C54-TiSi₂, pressure: 12 GPa | PBEsol | first-shell Ti bond distance (max.) 2.676 angstrom | relative volume change -6.626 %